compound & symmetry & case & observed & functional & remark & top zone-centre optical mode [cm-1] \\
\hline
bismuth antimonide & R3m & +3% biaxial strain in the (11-20) plane & - & PET-OMat-S (machine-learned potential) & without LO-TO splitting & 108 \\
hexagonal close-packed zinc metal & - & -1% uniaxial strain along [0001] & unstrained Zn (hcp, P63/mmc): highest zone-centre phonon 4.57 THz (80 K, Γ3+ mode) & PET-OMat-S (machine-learned potential) & doubtful: it relaxed to a cell whose proportions differ from the given one's by over 8%; without LO-TO splitting & 174 \\